First-principles data

compound & method & remark & activation barrier relative to the adsorbed reactant [eV] \\
\hline
elementary step CH₂C(O)CHC(O)O* + * → CH₂C(O)CHCO* + O* on Rh(100) & rev-vdW-DF2 & this method missed its lab check & 1.19 \\